## Sr₂CaF₆ (P3̄m1)
r²SCAN+rVV10 results
bulk modulus B: 81 GPa

## (112̄0)-oriented Ce₂FeRu₃ surface (R3̄m)
r²SCAN+rVV10 results
WF: 3.63 eV